According to PBEsol, Ga4AlSb5 (Imm2) (+2.25% shear strain between [001] and [010]) (remark: without LO-TO splitting) has a highest zone-center phonon frequency of 314 cm⁻¹.

At the PBEsol level, Au$_{3}$AsTe$_{4}$ (#121) (remark: without LO-TO splitting) shows a highest zone-center phonon frequency of 171 cm⁻¹.

At the HSE06 level, BaHgSn (#187) (remark: without LO-TO splitting) shows a highest zone-center phonon frequency of 138 cm⁻¹.

According to PET-OMat-S (machine-learned potential), zinc-blende BeS (F-43m) (+1% uniaxial strain along [001]) (remark: without LO-TO splitting) has a highest zone-center phonon frequency of 553 cm⁻¹.